First-principles data

r²SCAN predicts that the neutral point defect W$_{\mathrm{Ti}}$ in tetragonal Ti$_{2}$WIn (space group P4/mmm, tetragonal) (32-atom host supercell) has a mean outward NN displacement Δr around the defect of -0.010 Å and a largest displacement of a host atom of 0.022 Å.
GGA-PBEsol predicts that the neutral point defect Al$_{\mathrm{Ag}}$ (5-fold site) in tetragonal Ca$_{2}$MgAg$_{3}$Al$_{4}$ (space group P-4m2, tetragonal) (30-atom host supercell) has a mean outward NN displacement Δr around the defect of 0.013 Å and a largest displacement of a host atom of 0.050 Å.
r2SCAN+D3(BJ) predicts that the neutral point defect Va$_{\mathrm{Te}}$ (next to 2 Ti and 1 Zr) in monoclinic ordered Zr$_{0.5}$Ti$_{0.5}$Te$_{2}$ (space group P2/m, monoclinic) (24-atom host supercell) has a mean outward NN displacement Δr around the defect of 0.360 Å and a largest displacement of a host atom of 0.383 Å.
r²SCAN predicts that the neutral point defect S$_{\mathrm{Te}}$ (site 3 of 5) in trigonal MgCd$_{5}$STe$_{5}$ (space group P3m1, trigonal) (36-atom host supercell) has a mean outward NN displacement Δr around the defect of -0.227 Å and a largest displacement of a host atom of 0.262 Å.